At the HSE06@PBE level, the (001) surface of α-cristobalite SiO2 (space group P43212) (8.8 Å film) shows a calculated energy band gap of 5.54 eV. Measurements on bulk SiO2 (quartz, P3121) find a band gap of 9.0 eV (approximate).

According to GGA-PBE, IrCo2 (space group P-3m1) has an elastic tensor component C12 of 165.2 GPa, an elastic tensor component C13 of 114.9 GPa, an elastic tensor component C33 of 411.4 GPa, an elastic tensor component C44 of 104.6 GPa, a maximum local spin moment of 1.726 μ_B and a νH of 0.270.

According to r²SCAN, an InYAl2N4(11-20) slab (space group P3m1) (8.5 Å thin film) has an IP of 4.50 eV.

At the r²SCAN level, a GaAlN2(010) slab (space group Pmc21) (5.5 Å thin film) shows an IP of 5.95 eV.

At the DFT-LDA level, a sheet of TaWSe4 (space group Pmmn) (1 layer) (remark: doubtful: it includes the strain energy of another functional's geometry) shows an E_f of -0.65 eV per atom.

At the MACE-MPA-0 (machine-learned potential) level, ThHf3Pd12 (space group P-3m1) shows a Voigt–Reuss–Hill shear modulus of 72.76 GPa, a VRH-averaged elastic modulus E of 192.0 GPa, a highest zone-center phonon frequency of the computed cell of 202.1 cm⁻¹, a ΔE_mix vs. P63/mmc ThPd3 and P63/mmc HfPd3 of 29.11 meV per atom, a νH of 0.319 and a polycrystalline longitudinal sound velocity of 4.663 km s⁻¹.

At the rSCAN level, a Ga2AlP2Sb(11-20) slab (space group P3m1) (8.1 Å thin film) (remark: doubtful: it includes the strain energy of another functional's geometry) shows a γ_surf of 0.62 J/m².

According to PET-OMat-S+D3(BJ) (machine-learned potential), an Al dopant on a Ge site in GeSiC2 (space group P-6m2) (site fraction 1/9) (remark: doubtful: it relaxed to a cell whose proportions differ from the given one's by over 8%) has a substitutional energy of 0.09 eV.

At the vdW-DF2 level, a neutral S interstitial in CdZn3S3Se (space group Cm) (32-atom cell, from the pure elements) (remark: doubtful: it includes the strain energy of another functional's geometry) shows a formation energy of 3.21 eV.

According to GGA-PBEsol, a Cl dopant on a S site in cubic zirconium oxysulfide (site fraction 1/8) has a cell length a of 5.680 Å, an average distance from the dopant site to its 11 nearest neighbors of 2.908 Å and a relative change in mean atomic volume of 0.176 %.

At the GGA-PBEsol level, the (110) surface of PtGa4 (space group Ccce) (10.1 Å film) shows an average nearest-neighbor distance of 2.501 Å, a film thickness t from the outermost nuclear positions of 7.894 Å and a minimum atomic pair distance r_min of 2.464 Å.

At the GGA-PBE level, a Zn dopant on a B site in BAlSb2 (space group R3m) (site fraction 1/7) shows a substitutional energy of -1.79 eV.

According to PBE+D3, zinc-blende cadmium telluride (space group F-43m) has a calculated energy band gap of 0.74 eV. When it is measured, the band gap is 1.5 eV (zinc blende).

According to revPBE, a LaIn3(111) slab (space group Pm-3m) (8.1 Å thin film) has a calculated energy band gap of 0.00 eV. When bulk LaIn3 (AuCu3 type, Pm-3m) is measured, the band gap is 0 eV (a metal, no gap).

At the GGA-PBEsol level, a NiAl2(001) slab (space group Immm) (4.0 Å thin film) shows a density of states within about 0.2 eV of the Fermi energy of 0.755 states/eV per atom.

At the GGA-PBEsol level, a L12 trinickel silicide(111) slab (6.1 Å thin film) (remark: doubtful: it includes the strain energy of another functional's geometry) shows a γ_surf of 2.23 J/m².